compound  symmetry  theory  result
LaPdIn2  Cmcm  r²SCAN  CIELAB lightness L* 80; CIELAB a* -1; CIELAB b* (+ yellow, − blue) 3; chroma C* 3
rock-salt LaTe  Fm-3m  r²SCAN+rVV10  reflectivity at 450 nm 12 %; reflectivity at 550 nm 21 %; reflectivity at 633 nm 28 %; reflectivity at 650 nm 27 %
C18H12O14Y2  P-1  r²SCAN+rVV10  conduction-band effective mass 3.70 m0
ordered W0.8125Mo0.1875  Amm2  r²SCAN  tungsten 5d density of states at the Fermi energy per eV per tungsten atom 0.32; molybdenum 4d density of states at the Fermi energy per eV per molybdenum atom 0.39
C2H16N4O18P2U2  P-1  r²SCAN+rVV10 shifted to the HSE06 gap  index of refraction at 589 nm for light polarized 38° from the c-axis 1.67; RI at 589 nm (vibration direction 19° from a) 1.69; principal refractive index at 589 nm (48° from b) 1.71
Ga3Sn2  R-3m  r²SCAN  unscreened Drude plasma energy 9.93 eV; lowest-energy plasmon 13.65 eV; plasmonic quality factor −ε1/ε2 at 633 nm 2.3; opaque-surface solar absorptance α_sol 11 %; light transmittance τv of a 10 nm layer 12 %; hyperbolic bandwidth 0.00 eV
CuNiCo4Se8  F-43m  r²SCAN  ε2^inter(3 eV) 11; ε2^inter(5 eV) 4.5
Tl2Cd2(SO4)3  P212121  r²SCAN  Bader volume averaged over Tl sites 28.5 Å3; Bader volume averaged over Cd sites 14.4 Å3; Bader volume averaged over S sites 3.5 Å3; Bader volume averaged over O sites 15.3 Å3
Nb5Rh4Pd  P4/mmm  r²SCAN  ε2^inter(0.5 eV) 72; ε2^inter(0.75 eV) 39; ε2^inter(1 eV) 30; ε2^inter(1.25 eV) 27; ε2^inter(1.5 eV) 29; ε2^inter(2 eV) 32
Y2MgZn4Al3  P-4m2  r²SCAN  ε2^inter(3 eV) 17; ε2^inter(5 eV) 6.5
BaAg3In3  Pmmn  r²SCAN  Bader volume averaged over Ba sites 27.6 Å3; Bader volume averaged over Ag sites 23.8 Å3; Bader volume averaged over In sites 24.6 Å3
Ca3Rh2Si4  C2/m  r²SCAN  shear modulus G 43.3 GPa; Young modulus 110 GPa; ν 0.27; density ρ 4.13 g/cm^3; bulk modulus under hydrostatic loading 77.5 GPa; universal elastic anisotropy index 1.3
BaPa(PO4)2  C2/c  r²SCAN  avg. Bader charge (Ba) 1.73 e; avg. Bader charge (Pa) 2.82 e; avg. Bader charge (P) 3.87 e; avg. Bader charge (O) -1.54 e
Ti3TaRu2  P4/mmm  r²SCAN  mean imaginary part of the interband dielectric function from 800 to 2500 nm 34
Ru2RhGa3  P4/mmm  r²SCAN  number of electrons in occupied 4p states per Ga atom 2.0; normalized first moment of the occupied Ga 4p projected density of states about EF -4.13 eV
Li2In2SiS6  Cc  r²SCAN  n-type DOS effective mass 0.43 m0; effective density of states in the conduction band at 300 K 7.1e+18 per cm³; energy difference between the first and second conduction bands 0.43 eV; effective mass of holes 1.5 m0; hole DOS mass mdh 1.7 m0; valence band effective density of states Nv at 300 K 5.7e+19 per cm³